We ran PBEsol on PdCo2 (P-3m1) and found that its total magnetic moment per atom is 1.26 μ_B/atom.

When tetragonal Al<sub>3</sub>As<sub>6</sub>BiGa<sub>4</sub> (I-4m2) is calculated with PBEsol, the volume per atom is 23.9 Å^3/atom.